Calculations on Ag2PbTiS2Se2 (space group C2) with MGGAC (remark: doubtful) yield a m_e* of 0.94 m_0. Calculations on Ba2TlIO6 (space group No. 148) with DFT (r2SCAN) yield a m_e* of 0.62 m_0. With DFT (r2SCAN), we obtain for Ga4S4TeSe (space group No. 44) a m_e* of 0.45 m_0. With DFT (PBEsol), we obtain for Sc2In2Ga3N7 (space group No. 160) a m_e* of 0.28 m_0. Calculations on Ba2SrSO6 (space group Fm-3m) with r2SCAN+D3(BJ)-ATM yield a m_e* of 0.52 m_0. With BEEF-vdW, we obtain for Zn4SSe2Te (space group No. 38) a m_e* of 0.10 m_0. With hybrid DFT (HSE06), we obtain for Cu3Al3Se4S2 (space group Cm) a m_e* of 0.17 m_0. Calculations on Cs4Mg2Cd2AsP3 (space group No. 42) with DFT (PBEsol) yield a m_e* of 0.24 m_0.